Formula  Symmetry  Case  Method  Remark  Result
chlorine-terminated m-HfO2(-111) with a Cl surface density of 9.2 nm⁻²  -  reaction Hf(Me2amd)* + Cl* + H(Me2amd)(g) → Hf(Me2amd)2* + HCl(g) (Me2amd = N,N'-dimethylacetamidinate) at a top Hf atom (originally bonded to 4 O and 3 Cl), periodic surface cell, 1.31 nm² in area  RPBE//r2SCAN+rVV10  not checked against measurements; includes the strain of a crowded layer; may include a rearrangement of the surface  reaction energy of the ligand's uptake 1.17 eV
glassy SiO2 of low density  -  one N2 molecule, at the migration bottleneck of one glass model, inside a ring with 9 Si and 9 O members, centred 2.59 Å from the nearest atom before gas insertion, tightest contact 2.79 Å from guest N to host O  r2SCAN on r2SCAN+rVV10 geometries  not checked against measurements; the glass is a bond-switching model; one of the path's saddles is unconfirmed, so the barrier may be too low  barrier to permeation (highest point of the easiest path through the glass, relative to the free gas) 0.16 eV; barrier to diffusion (highest point of the easiest path through the glass, relative to the lowest site) 0.24 eV
gas-phase dissociative electron attachment e⁻ + Cu(NMe2)2 → Cu(NMe2)⁻ + NMe2  -  -  ωB97M-V//ωB97X-D3(BJ)  not checked against measurements  thermochemical threshold energy at 0 K 1.65 eV
adsorbed CN on N/Ti-terminated TiN(100)  -  -  RPBE//rev-vdW-DF2  the same calculation in rev-vdW-DF2 missed its lab check  formation energy (against CH4(g), NH3(g) and H2(g)) 2.74 eV
polar orthorhombic (Pca21) Hf0.5Zr0.5O2 with Ge on 6.25% of the cation sites  -  stress-free, one quasi-random Hf15Zr15Ge2O64 cell, single domain, axis 1 the long one and 3 along the polarization as counted from fluorite  LDA  not checked against measurements  piezoelectric constant e33 -1.75 C/m²; piezoelectric constant e31 -1.84 C/m²; piezoelectric constant e32 -1.72 C/m²; piezoelectric constant e15 -0.30 C/m²; piezoelectric constant e24 0.90 C/m²
reaction MoH2Cp2* + O* → MoH2(cyclo[CCHCHCHCH])(Cp)* + OH* on Mo(110)  -  -  optB88-vdW//rev-vdW-DF2  this method puts whole depositions too far uphill  reaction energy (each species adsorbed separately) -1.23 eV
N,N'-dimethylacetamidinate transfer from adsorbed Al(CH3CH(CH2)CH3)(Me-amd) to the Al/Sc-terminated Al3Sc(111) surface leaving adsorbed Al(CH3CH(CH2)CH3)  -  Me-amd: N,N'-dimethylacetamidinate  rev-vdW-DF2  DFT didn't follow the whole path  Al-N distance in the transition state (breaking bond) 1.98 Å; magnitude of the transition state's imaginary frequency (rigid slab) 110 cm-1; net Bader charge on the adsorbate in the transition state -0.63 e; zero-point correction to the forward barrier 0.01 eV
slab model of the tetragonal ZrO2 (101) surface (P42/nmc, free-standing, 5 cation layers)  -  HCl adsorbed on both surfaces at 3 per 45 Å² each, indexed to lattice parameters 3.6, 3.6 and 5.2 Å  one-shot HSE06 on r2SCAN+rVV10 orbitals and geometries  not checked against measurements  surface energy (mean of both faces, relative to the crystal and free HCl at 0 K) -0.1 J/m²; energy relative to the bulk monoclinic (P21/c) phase and free HCl at 0 K 55.6 meV per cation; energy of the crystal that it was cut from relative to the bulk monoclinic (P21/c) phase 96.6 meV per cation; energy change from the bare film (per HCl taken up, negative if favorable) -1.234 eV
fragmentation of adsorbed SiH3SiHSiH3 into SiH3SiH and SiH3 adspecies on Si-terminated TiSi2(111), Strukturbericht C54  -  -  harmonic transition-state theory on optB88-vdW//rev-vdW-DF2  the same calculation in rev-vdW-DF2 missed its lab check on barriers; the saddle has no imaginary mode on a rigid slab  log10 of the forward rate constant in s⁻¹ (200 °C) 5.2; log10 of the forward rate constant in s⁻¹ (300 °C) 6.1; log10 of the forward rate constant in s⁻¹ (400 °C) 6.7; log10 of the backward rate constant in s⁻¹ (300 °C, per site at unit coverages) 6.1
amorphous mixed oxide of indium, gallium and zinc in the atomic proportions 1:3:6  -  O atom (bonded to 1 Ga and 2 Zn; to 1 Ga and 3 Zn without the defect; 2.62 Å from the defect) at an O vacancy (charge 0; the missing O was bonded to 1 Ga and 3 Zn; nearest metals Zn at 2.1 Å, Zn at 2.1 Å, Zn at 2.5 Å, Ga at 2.6 Å and Ga at 3.1 Å)  r²SCAN  not checked against measurements; a learned potential made the glass; with the core hole its sign may differ  initial-state O 1s binding-energy shift (relative to its element's mean in the defect-free film) -0.57 eV; initial-state O 1s binding-energy shift (relative to the same atom without the defect) -0.49 eV
gaseous MnI(CO)⁻  -  quartet, anion of: carbonyliodomanganese  ωB97X-D3(BJ)  -  Hirshfeld charge on the Mn atom 0.01 e; Hirshfeld charge on the I atom -0.45 e; Hirshfeld charge on the carbonyl ligand -0.55 e; Hirshfeld spin population on the Mn atom 3.65; Hirshfeld spin population on the I atom 0.07; Hirshfeld spin population on the carbonyl ligand -0.72
CoSi2 (cobalt disilicide)  #225  fluorite phase, compressive loading parallel to [100], uniaxial stress condition  r²SCAN  past the first instability in r2SCAN  strain energy (at 26% compressive strain) 1231.6 meV/atom; strain energy (at 28% compressive strain) 1559.9 meV/atom; strain energy (at 30% compressive strain) 1953.6 meV/atom